## β-Si3N4(0001) with 6.0 NH2 and 6.0 NH per nm², etch step (*N)2SiF2 + HF(g) + iPrOH(g) → (*N)SiF3 + *NH + CH3(CH(CH3)(OH))(g) (HF breaking the Si-N back bond, with iPrOH as the proton's relay; once the site has reacted with 1 HF; the site also has a dative bond to *NH2), 1.50 nm² cell
rev-vdW-DF2//r2SCAN+rVV10 results
remark: not checked against measurements; a lower adsorbed state, with the proton already passed, may exist
ΔE_ads of the co-adsorbed reactant pair (negative if favorable): -1.51 eV

## low-cristobalite SiO₂(101) carrying 4.9 single silanol (≡Si–OH) sites per nm², etch step (*O)3Hf(OH) + HF(g) + H2O(g) → (*O)3HfF + H2O(g) + H2O(g) (HF replacing OH, with H2O as the proton's relay; Hf in place of the reacting Si atom), A_cell = 1.63 nm²
r2SCAN+rVV10 results
remark: not checked against measurements; a lower adsorbed state, with the proton already passed, may exist
ΔE_ads of the co-adsorbed reactant pair (negative if favorable): -1.75 eV

## Si(100)-(2×1) bearing one H and one OH per dimer, with the OH groups lined up along one side of the row, etch step (*Si)2(*SiH)Si(OH) + H2O(g) + H2O(g) → (*Si)2Si(OH)2 + *SiH2 + H2O(g) (H2O breaking the Si-Si dimer bond, with a second H2O as the proton's relay), 1.18 nm² slab cell
ωB97M-V//r2SCAN+rVV10 with a CCSD(T) cluster correction results
remark: not checked against measurements
pre-reaction coadsorption energy of both molecules, negative when bound: -1.25 eV
reaction energy ΔE = E(separated products) − E(separated reactants): -1.08 eV
reaction energy from the separated reactants to the adsorbed products, before desorption: -1.40 eV
E_des(product): 0.31 eV